Calculated properties

Within HSE06 hybrid DFT, the Y₃Pd₂Zn (101̄0) surface (P3̄m1, trigonal) (8.5 Å film) (remark: doubtful: it includes the strain energy of another functional's geometry) is found to have a surface energy σ of 1.1 J/m².
the RuSbAs (010) surface (P2₁/c, monoclinic) (6.4 Å film) was studied in r2SCAN meta-GGA, where its surface energy σ equals 1.2 J/m².
Within HSE06 hybrid DFT, the Pd₂AgZn₆ (101̄0) surface (P6̄2m, hexagonal) (12.8 Å film) (remark: doubtful: it includes the strain energy of another functional's geometry) is found to have a surface energy σ of 1.2 J/m².
the MnAl₃ (100) surface (P4₂/mnm, tetragonal) (9.3 Å film) was studied in r2SCAN meta-GGA (remark: doubtful), where its surface energy σ equals 1.6 J/m².
The (110) surface of TiCrIrZn (F-43m) (8.5 Å film) was studied in r2SCAN meta-GGA (remark: doubtful), where its surface energy σ equals 2.3 J/m².
Within HSE06 hybrid DFT, the (10-10) surface of RuCo3 (P-3m1) (8.9 Å film) (remark: doubtful: it includes the strain energy of another functional's geometry) is found to have a surface energy σ of 2.1 J/m².
The (0001) surface of Ru3Ir (P63/mmc) (8.6 Å film) was studied in HSE06 hybrid DFT (remark: doubtful: it includes the strain energy of another functional's geometry), where its surface energy σ equals 2.9 J/m².
Within DFT (PBEsol), the (11-20) surface of Al4PAsSb2 (P3m1) (4.1 Å film) is found to have a surface energy σ of 0.5 J/m².
Within MACE-MPA-0 (machine-learned potential), the Sr₆ZnBi₂ (101̄0) surface (P6̄2m, hexagonal) (7.6 Å film) is found to have a surface energy σ of 0.4 J/m².
Within DFT (PBEsol), the AlB2-type USi₂ (112̄0) surface (6.0 Å film) is found to have a surface energy σ of 1.5 J/m².
Within BLYP, the (11-20) surface of PdNiF2 (R-3m) (4.3 Å film) (remark: doubtful: it includes the strain energy of another functional's geometry) is found to have a surface energy σ of 0.5 J/m².
the ordered In₀.₅Al₀.₅Te (112̄0) surface (R3m, rhombohedral) (8.1 Å film) was studied in PET-OMAD-S (machine-learned potential) (remark: doubtful), where its surface energy σ equals 0.2 J/m².
The (10-11) surface of ScPd3Au3 (R-3) (11.8 Å film) was studied in r2SCAN+SOC (remark: doubtful: it includes the strain energy of another functional's geometry), where its surface energy σ equals 1.4 J/m².
Within r2SCAN meta-GGA, the ZnP₂ (010) surface (Pna2₁, orthorhombic) (7.6 Å film) is found to have a surface energy σ of 1.2 J/m².
Within HSE06 hybrid DFT, the CaMgYZn (110) surface (F4̄3m, cubic) (7.8 Å film) (remark: doubtful: it includes the strain energy of another functional's geometry) is found to have a surface energy σ of 0.8 J/m².
The (001) surface of CaInF6 (Fm-3m) (17.2 Å film) was studied in r2SCAN meta-GGA, where its surface energy σ equals 0.3 J/m².